{"compound": "ordered Hg0.2Zn0.3Cd0.5S0.4Se0.6", "space_group": "Cm", "method": "Stillinger-Weber (force field)", "transverse acoustic velocity vT in polycrystalline form [km/s]": 2.262, "elastic Debye temperature θD [K]": 257.1}
{"compound": "Li3ClI2", "space_group": "Imm2", "method": "DFT-PBEsol", "transverse acoustic velocity vT in polycrystalline form [km/s]": 1.373, "elastic Debye temperature θD [K]": 152.5}
{"compound": "Lu5Sc3C6", "space_group": "P1", "method": "PET-OMat-S (machine-learned potential)", "transverse acoustic velocity vT in polycrystalline form [km/s]": 2.381, "elastic Debye temperature θD [K]": 318.8}
{"compound": "ordered Mg0.25Cd0.75HfBi", "space_group": "Amm2", "method": "PET-OMat-S (machine-learned potential)", "transverse acoustic velocity vT in polycrystalline form [km/s]": 1.423, "elastic Debye temperature θD [K]": 162.1}
{"compound": "Au8ScHf5", "space_group": "Amm2", "method": "PET-OMAD-S (machine-learned potential)", "transverse acoustic velocity vT in polycrystalline form [km/s]": 1.877, "elastic Debye temperature θD [K]": 236.9}
{"compound": "ordered AgCl0.5I0.25Br0.25", "space_group": "I-4", "method": "PET-OMAD-S (machine-learned potential)", "transverse acoustic velocity vT in polycrystalline form [km/s]": 0.852, "elastic Debye temperature θD [K]": 94.89}
{"compound": "NiFeMo6Nb8", "space_group": "Fmmm", "method": "MACE-MPA-0 (machine-learned potential)", "transverse acoustic velocity vT in polycrystalline form [km/s]": 2.900, "elastic Debye temperature θD [K]": 381.9}
{"compound": "Mg3SbAs5", "space_group": "Cc", "method": "PET-OMAD-S (machine-learned potential)", "transverse acoustic velocity vT in polycrystalline form [km/s]": 2.394, "elastic Debye temperature θD [K]": 282.2}
{"compound": "Sr4Cu2O4BrClI2", "space_group": "Amm2", "method": "SevenNet-0 (machine-learned potential)", "transverse acoustic velocity vT in polycrystalline form [km/s]": 1.767, "elastic Debye temperature θD [K]": 205.0}
{"compound": "ordered Cs0.5Rb0.5KPtTe2", "space_group": "C2", "method": "DFT-HSE06", "transverse acoustic velocity vT in polycrystalline form [km/s]": 1.263, "elastic Debye temperature θD [K]": 128.4}
{"compound": "ZnMg4CdTe6", "space_group": "Cm", "method": "SevenNet-l3i5+D3(BJ) (machine-learned potential)", "transverse acoustic velocity vT in polycrystalline form [km/s]": 1.617, "elastic Debye temperature θD [K]": 169.9}
{"compound": "Si3Ge2C3", "space_group": "C2", "method": "DFT-PBEsol", "transverse acoustic velocity vT in polycrystalline form [km/s]": 5.316, "elastic Debye temperature θD [K]": 739.0}
{"compound": "AuPdCo2La4C2", "space_group": "I4/mmm", "method": "DFT-PBEsol", "transverse acoustic velocity vT in polycrystalline form [km/s]": 2.158, "elastic Debye temperature θD [K]": 265.8}
{"compound": "Zr2Zn2Ag3CuSe8", "space_group": "C2", "method": "PET-OMat-S (machine-learned potential)", "transverse acoustic velocity vT in polycrystalline form [km/s]": 1.490, "elastic Debye temperature θD [K]": 169.1}
{"compound": "Ni2PtCoSiGe", "space_group": "Imm2", "method": "PET-OMat-S (machine-learned potential)", "transverse acoustic velocity vT in polycrystalline form [km/s]": 2.287, "elastic Debye temperature θD [K]": 329.2}
{"compound": "Sr2P2O7", "space_group": "C2/m", "method": "DFT-PBEsol", "transverse acoustic velocity vT in polycrystalline form [km/s]": 2.716, "elastic Debye temperature θD [K]": 371.9}
{"compound": "GaAl4Ni18Si", "space_group": "I4/mmm", "method": "PET-OMat-S (machine-learned potential)", "transverse acoustic velocity vT in polycrystalline form [km/s]": 3.282, "elastic Debye temperature θD [K]": 488.7}
{"compound": "ordered Cu2ZnSi0.5Ge0.5S4", "space_group": "Amm2", "method": "MACE-MPA-0 (machine-learned potential)", "transverse acoustic velocity vT in polycrystalline form [km/s]": 2.786, "elastic Debye temperature θD [K]": 349.2}
{"compound": "ZrHf2Y4O12", "space_group": "P1", "method": "SevenNet-l3i5+D3(BJ) (machine-learned potential)", "transverse acoustic velocity vT in polycrystalline form [km/s]": 3.417, "elastic Debye temperature θD [K]": 480.0}
{"compound": "Rb2TeBrCl3I2", "space_group": "Cm", "method": "DFT-r2SCAN", "transverse acoustic velocity vT in polycrystalline form [km/s]": 1.137, "elastic Debye temperature θD [K]": 113.4}
{"compound": "Ta3Sc3CdMg2", "space_group": "Fmm2", "method": "PET-OMat-S (machine-learned potential)", "transverse acoustic velocity vT in polycrystalline form [km/s]": 1.888, "elastic Debye temperature θD [K]": 229.8}
{"compound": "ordered Li2BaAs0.5P1.5", "space_group": "Amm2", "method": "DFT-PBEsol", "transverse acoustic velocity vT in polycrystalline form [km/s]": 3.233, "elastic Debye temperature θD [K]": 389.5}
{"compound": "Co4Rh3Ru5Mo4", "space_group": "Fmm2", "method": "PET-OMat-S (machine-learned potential)", "transverse acoustic velocity vT in polycrystalline form [km/s]": 3.513, "elastic Debye temperature θD [K]": 489.6}
{"compound": "AgCuBeCl4", "space_group": "I-4", "method": "GFN1-xTB (tight binding)", "transverse acoustic velocity vT in polycrystalline form [km/s]": 1.429, "elastic Debye temperature θD [K]": 167.2}